Simulation summary

crystal & case & functional & remark & A$_{iso}$(¹³C) [MHz] & b(¹³C) (where A∥ = a + 2b) [MHz] \\
\hline
cubic diamond (carbon) & oxygen substitutional next to a magnesium substitutional, charge +2, spin 1, about C3v symmetry, nucleus: C with 4 C at 1.48 to 1.55 Å, 1.48 Å from the atom with the most spin, mean of 3 alike & r2SCAN on HSE06 geometries & in a test radical the isotropic part was over 25% off the all-electron value & -6.88 & 1.11 \\